Computed values

The recoil ejection of N from the surface of rearranged form of bare β-Si3N4(0001) (kick 50° from the outward normal at a random open azimuth to the N atom, which has 2 N-Si bonds to the surface and is outermost, 1.50 nm² cell at 0 K) was studied in DFT-r2SCAN, where its mean length of its N-Si bonds to the surface (before the kick) equals 1.65 Å, its net atomic charge from Bader analysis of the N atom about to be kicked equals -2.13 e and its mean partial charge from Bader analysis on the silicon attached to it before momentum transfer equals 2.95 e.